[G0W0@ωB97X-D3(BJ)//ωB97X-D3(BJ)] gaseous Ni(CO)3(PF3), name: tricarbonyl(trifluorophosphine)nickel (remark: not checked against measurements): binding energy of occupied level 13 counted down from the HOMO, degenerate levels counted once = 22.6 eV, binding energy of occupied level 14 counted down from the HOMO, degenerate levels counted once = 35.4 eV, binding energy of occupied level 15 counted down from the HOMO, degenerate levels counted once = 38.3 eV, binding energy of occupied level 16 counted down from the HOMO, degenerate levels counted once = 39.7 eV
[G0W0@ωB97X-D3(BJ)//ωB97X-D3(BJ)] gaseous ZrMeF2, name: difluoro(methyl)zirconium (remark: not checked against measurements): binding energy of occupied level 13 counted down from the HOMO, degenerate levels counted once = 38.4 eV, binding energy of occupied level 14 counted down from the HOMO, degenerate levels counted once = 39.4 eV
[G0W0@ωB97X-D3(BJ)//ωB97X-D3(BJ)] gaseous FeF2(CO)2, name: dicarbonyldifluoroiron (remark: not checked against measurements): binding energy of occupied level 13 counted down from the HOMO, degenerate levels counted once = 16.1 eV, binding energy of occupied level 14 counted down from the HOMO, degenerate levels counted once = 16.6 eV, binding energy of occupied level 15 counted down from the HOMO, degenerate levels counted once = 17.0 eV, binding energy of occupied level 16 counted down from the HOMO, degenerate levels counted once = 17.2 eV, binding energy of occupied level 17 counted down from the HOMO, degenerate levels counted once = 18.1 eV, binding energy of occupied level 18 counted down from the HOMO, degenerate levels counted once = 21.0 eV
[G0W0@ωB97X-D3(BJ)//ωB97X-D3(BJ)] gaseous CoCp(chd), name: (1,3-cyclohexadiene)(cyclopentadienyl)cobalt (remark: not checked against measurements): binding energy of occupied level 13 counted down from the HOMO, degenerate levels counted once = 13.6 eV, binding energy of occupied level 14 counted down from the HOMO, degenerate levels counted once = 13.8 eV, binding energy of occupied level 15 counted down from the HOMO, degenerate levels counted once = 14.2 eV, binding energy of occupied level 16 counted down from the HOMO, degenerate levels counted once = 15.2 eV, binding energy of occupied level 17 counted down from the HOMO, degenerate levels counted once = 16.2 eV, binding energy of occupied level 18 counted down from the HOMO, degenerate levels counted once = 16.8 eV